TaV3C2 (space group Imma) | r²SCAN | interband ε2 (0.5 eV): 62 | interband ε2 (0.75 eV): 39 | interband ε2 (1 eV): 35 | interband ε2 (1.25 eV): 31 | interband ε2 (1.5 eV): 25 | interband ε2 (2 eV): 21
Al₈PtY₂ (space group P4/mmm, tetragonal) | r²SCAN | unscreened plasma energy of free electrons: 4.92 eV | least unscreened plasma energy over polarisations: 2.96 eV | lowest plasmon: 15.44 eV | sunlight absorbed by an opaque piece: 41 % | daylight through a 10 nm film: 18 % | width of hyperbolic range: 0.00 eV
PtLiRbCl₆ (space group P312, trigonal) | r2SCAN+rVV10 | cohesive energy with spin-orbit coupling: 3.14 eV/atom
In₅Au₃Mg (space group C2/c, monoclinic) | r²SCAN | states at Fermi level with spin-orbit coupling: 0.33 per eV per atom
UBeCsN₃ (space group P2₁/m, monoclinic) | HSE06 | theoretical least direct gap: 2.78 eV | theoretical band gap with spin-orbit coupling: 2.47 eV | theoretical least direct gap with spin-orbit coupling: 2.56 eV
Li6CoOF6 (space group C2/m) | r2SCAN+U | electron density of states mass: 4.8 m_e | effective density of conduction states at 300 K: 2.6e+20 per cm³ | distance to the next conduction band of its spin: 1.06 eV | hole mass: 2.6 m_e | hole density of states mass: 3.0 m_e | effective density of valence states at 300 K: 1.3e+20 per cm³
Ag(AsF6)F (space group Pnma) | r²SCAN | electron mass (along a): 0.81 m_e | electron mass (along b): 4.2 m_e | electron mass (along c): 13 m_e
Ni₈Ge₂B₃ (space group Pmmn, orthorhombic) | r²SCAN | interband ε2 (0.5 eV): 44 | interband ε2 (0.75 eV): 41 | interband ε2 (1 eV): 37 | interband ε2 (1.25 eV): 39 | interband ε2 (1.5 eV): 31 | interband ε2 (2 eV): 25
PtPuH₆ (space group R-3m, rhombohedral) | r²SCAN | colour CIELAB (L*): 43 | colour CIELAB (a*): 7 | colour CIELAB (b*): -1 | colour CIELAB (C*): 7
Pt₄Pd₄Ta (space group I4/mmm, tetragonal) | r²SCAN | mean Bader charge (Ta): 1.87 e | mean Bader charge (Pd): -0.05 e | mean Bader charge (Pt): -0.42 e
Al₂Au₂Ba (space group I4/mmm, tetragonal) | r²SCAN | electrons per atom (filled shells, Ba 5p): 6.0 | band centre from the Fermi level (filled shells, Ba 5p): -13.51 eV | electrons per atom (filled shells, Au 5d): 9.7 | band centre from the Fermi level (filled shells, Au 5d): -5.10 eV | electrons per atom (filled shells, Al 3p): 2.5 | band centre from the Fermi level (filled shells, Al 3p): -2.79 eV
LaCo2Al10 (space group Cmcm) | r²SCAN | elastic constant (C11): 220 GPa | elastic constant (C12): 60.7 GPa | elastic constant (C13): 67.2 GPa | elastic constant (C22): 223 GPa | elastic constant (C23): 53.9 GPa | elastic constant (C33): 200 GPa